First-principles data

[r2SCAN] monoclinic Bi2Ba2O7 (No. 12) (remark: doubtful): hole mass (harmonic mean over directions) = 2.393 m_e
[WC] cubic Na3TeF (No. 221): hole mass (harmonic mean over directions) = 0.791 m_e
[vdW-DF-cx] rhombohedral InScMgSiO6 (No. 146), constrained to the MgAlInSiO6 lattice (remark: doubtful): hole mass (harmonic mean over directions) = 2.923 m_e
[mBJ] cubic SnTl2I6 (No. 225) (remark: doubtful): hole mass (harmonic mean over directions) = 0.970 m_e
[mTASK] orthorhombic ThTeF2 (No. 59): hole mass (harmonic mean over directions) = 0.447 m_e
[optB88-vdW] CdI2-type nickel dioxide, ε_[1-100] = +1.6%, uniaxial (remark: doubtful: it relaxed to a cell whose proportions differ from the given one's by over 8%): hole mass (harmonic mean over directions) = 3.214 m_e, energy relative to the unstrained cell = 2.348 meV/atom, uniaxial stress, positive in tension = 4.886 GPa
[r2SCAN] orthorhombic NbLu3O7 (No. 62): hole mass (harmonic mean over directions) = 1.855 m_e
[rVV10] monoclinic BiSc2SbSe6 (No. 8), shear strain of +4.5% between the [001] and [010] directions: hole mass (harmonic mean over directions) = 0.508 m_e, energy relative to the unstrained cell = 4.849 meV/atom, shear stress = 1.283 GPa
[SCAN+rVV10] Cs2NaNF6 (Fm-3m), at 9 GPa: hole mass (harmonic mean over directions) = 6.640 m_e
[HSE06+D3] beta-oxygen (O), +2% biaxial strain in (0001), no Poisson relaxation (remark: doubtful: two programs disagree under rVV10): hole mass (harmonic mean over directions) = 5.098 m_e
[WC] orthorhombic PbHfO3 (lead hafnate) (No. 38), constrained to the PbTiO3 lattice: hole mass (harmonic mean over directions) = 0.437 m_e
[PBEsol] trigonal PbInScI6 (No. 149): hole mass (harmonic mean over directions) = 1.316 m_e, shear modulus (Hill average) = 4.75 GPa, Young's modulus (Hill average) = 12.91 GPa, elastic constant C11 = 25.80 GPa, elastic constant C12 = 17.31 GPa
[PBEsol] orthorhombic Sn2CaTe3 (No. 71) (remark: doubtful): hole mass (harmonic mean over directions) = 0.094 m_e
[TASK] H4CuO2Cl2 (Pmna), at 2.5 GPa (remark: doubtful): hole mass (harmonic mean over directions) = 3.485 m_e
[rVV10] triclinic C8H8ClNO6 (No. 2), at 2 GPa (remark: doubtful): hole mass (harmonic mean over directions) = 3.493 m_e
[rSCAN] tetragonal zirconia, shear strain of +1.5% between the [100] and [001] directions (remark: doubtful): hole mass (harmonic mean over directions) = 1.540 m_e